Computed values

| Formula | Space group | System | Theory | Electron affinity [eV] |
|---|---|---|---|---|
| BaF6Os | R-3m | (11-20)-oriented surface, 7.5 Å film | HSE06 | 4.37 |